Computed values

Calculations on CsSiS₃ (P-1) with r2SCAN meta-GGA (remark: without LO-TO splitting) yield a highest-frequency Γ mode without LO–TO splitting of 559 cm-1. Calculations on Y4Ru3In (P4/mmm) with r²SCAN+rVV10 yield a density of electronic states g(E) within roughly 0.2 eV on either side of the Fermi level of 0.557 states/eV per atom. With r2SCAN meta-GGA, we obtain for Mg₂Rh₆C (Fm-3m) an electron-phonon interaction constant lambda of 0.338 and an electronic mean free path ℓ at 300 K of 6.860 nm. With MACE-MPA-0 (machine-learned potential), we obtain for Co₂Ni₂GePb (P4mm) a volume of 14 Å3/atom.